Formula; Space group; Case; Theory; Computed bandgap [eV]; measured
rhombohedral CdZn4S3Se2; R3m; -; r2SCAN+D4; 1.82; -
copper (Cu); -; uniaxial strain ∥ [111]: +2%; GGA-PBEsol; 0.00; unstrained Cu (Fm-3m): band gap = 0 eV (a metal, no gap)
orthorhombic TaW3; Ama2; -; LDA (VWN); 0.00; -
In2GeSiO7; Cm; -; GGA-PBE; 2.57; -